Calculations on inward diffusion of O at the Si-terminated MnP-type RhSi(011) surface (axes b < a < c, 1.3 O atoms/nm², from its most stable site on the surface to that up to 2.15 Å deep) with r2SCAN+rVV10 + harmonic transition-state theory on rescaled rev-vdW-DF2 geometries and vibrations (remark: not checked against measurements) yield a base-10 logarithm of the rate constant in s⁻¹ at 200 °C of -17.3, a base-10 logarithm of the rate constant in s⁻¹ at 300 °C of -12.1 and a base-10 logarithm of the rate constant in s⁻¹ at 400 °C of -8.4.

Calculations on the H interstitial at an extrinsic (111) SF in GaAs (F$\bar{4}$3m) (+1 charge state, referenced to its preferred bulk site on the energetically favored side of the polar fault) with r2SCAN (VASP) (remark: not checked against measurements; uncertain by about 0.005 eV from the potential step across the fault) yield a relative energy of the site coordinated by 1 As, 0.1 Å from the fault centre towards the cation-terminated face of 0.010 eV, a relative energy of the site coordinated by 1 As, 1.6 Å from the fault centre towards the cation-terminated face of -0.016 eV, an E$_{site}$ (1.7 Å from the fault midplane toward the anion face, neighbors: 1 As) of -0.008 eV, a relative energy of the site coordinated by 1 As, 3.4 Å from the fault centre towards the cation-terminated face of -0.055 eV, a relative energy of the site coordinated by 1 As, 4.9 Å from the fault centre towards the cation-terminated face of -0.006 eV and an E$_{site}$ (5.9 Å from the fault midplane toward the anion face, neighbors: 1 As) of 0.491 eV.

With PBEsol on HSE06 geometries, we obtain for P on Si's site next to interstitial O in α-quartz SiO2 (P3221) (charge 0, spin 1/2, about C2 symmetry, nucleus: O with 1 P at 1.57 Å, part of the defect and with the most spin) an a$_{iso}$(¹⁷O) of -18.5 MHz, a ¹⁷O dipolar hyperfine coupling T (A∥ = a$_{iso}$ + 2T) of -109 MHz, a C$_Q$(¹⁷O) of -7.92 MHz and a Voronoi atomic spin population ρ of 0.690 electrons.

With RPBE//rev-vdW-DF2, we obtain for Rh(cyclo[CH$_2$CHCHCHCHCH])* on Rh(211) (remark: the same calculation in rev-vdW-DF2 missed its lab check) an E$_{form}$ (ref. Rh(s), CH$_4$(g), H$_2$(g)) of 6.34 eV.

With r2SCAN-D4//PBE0-D3(BJ), we obtain for the gas-phase reaction TeH(NEtMe) → Te + HNEtMe (remark: not checked against measurements; spin-orbit coupling is treated only roughly) a 298 K reaction enthalpy of 53.9 kJ/mol.

Calculations on an O atom (neighbours Zn at 1.99 Å (which has 4 O), In at 2.14 Å (5 O), In at 2.30 Å (5 O), In at 2.39 Å (4 O); 2.97 Å from the defect) at an O vacancy (charge 0; the missing O was bonded to 3 In and 1 Zn; nearest metals Zn at 1.5 Å, In at 2.0 Å, In at 2.4 Å, In at 2.7 Å and In at 3.4 Å) in amorphous InGaZnO_x (In/Ga/Zn molar ratio 3/1/2) with HSE06 ΔSCF on r2SCAN geometries (remark: not checked against measurements; a learned potential made the glass; includes a lasting rearrangement of the glass) yield an O 1s BE shift vs. mean O BE of the defect-free film of -0.50 eV.

With r2SCAN with semicore states, we obtain for an O atom (bonded to 3 In at 2.13 to 2.16 Å) in amorphous oxide of In and Zn in the atomic ratio 2:1 (sample 2, generated by quenching, no defect introduced) (remark: such values missed their lab check; a learned potential made the glass) a C_Q(¹⁷O) of 5.02 MHz.

Calculations on the Si$_\text{Hf}$ defect in ferroelectric orthorhombic HfO$_2$ (charge -1, spin 1/2, about C1 symmetry, nucleus: Si with 3 O at 1.68 to 1.71 Å, part of the defect and with the most spin) with HSE06 (remark: the electron may be partly the host's own; the isotropic part lacks core polarization) yield a ²⁹Si a$_{iso}$ of -1781 MHz and an axial spin-dipolar term b of the ²⁹Si A-tensor (A∥ = a$_{iso}$ + 2b) of -58.2 MHz.

Calculations on the (111) coherent twin boundary in BAs (F$\bar{4}$3m) (rotation twin, +3% strain along the plane normal (tension positive), mechanical work at that constant stress taken into account, period 34 Å) with HSE06 on r2SCAN geometries (remark: not checked against measurements) yield a calculated bandgap of the fault-free crystal of 1.767 eV.

Calculations on the Si-terminated (10$\bar{1}$1) slab of hexagonal MoSi$_2$ with adsorbed cyclic CH(SiH$_2$)CHCHCHCH with rev-vdW-DF2 yield a nearest-neighbour Si_ads–Mo_surf distance of 2.54 angstrom, a nearest-neighbor distance from adsorbate Si to surface Si of 2.79 angstrom, a nearest-neighbour H_ads–Mo_surf distance of 1.82 angstrom, a nearest-neighbour C_ads–Si_surf distance of 1.96 angstrom, a d$_{max}$(Si-H) within the adsorbate of 1.76 angstrom and a silicon–carbon bond length in the adsorbate of 1.93 angstrom.

With rev-vdW-DF2//r2SCAN+rVV10, we obtain for the etch step (*N)3Si(NH2) + HF(g) → (*N)2SiF(NH2) + *NH (HF breaking the Si-N back bond, with a neighbouring group of the surface as the proton's relay) on β-Si3N4(10-10) with 4.5 NH2 and 4.5 NH per nm² (1.32 nm² cell) (remark: r2SCAN+rVV10 missed its lab check on barriers) an E$_{act}$ (adsorbed reactants → TS) of 1.89 eV, a transition-state energy relative to the separated reactants of 1.03 eV and an activation energy of the reverse reaction of 1.40 eV.

Calculations on a shorted FeCAP made of (001)-oriented Pca21 Hf$_{0.5}$Zr$_{0.5}$O$_2$ and (111)-oriented, tantalum-terminated TaN electrodes (6 cation layers, ordered alloy, rock-salt TaN strained to match the film, abrupt interfaces, single domain, polarization referenced to cubic fluorite) with r2SCAN+rVV10 (remark: this method missed its lab check; the film is so thin that its interfaces distort its middle; an electrode reconstructed; includes any change in the interface's bonding) yield an n-type SBH difference between polarization states (away from minus toward the electrode) of -0.59 eV, an n-type SBH difference between polarization states (away from minus toward the electrode, scaled to large film thickness) of -0.49 eV and a λ$_{eff}$ of -0.040 angstrom.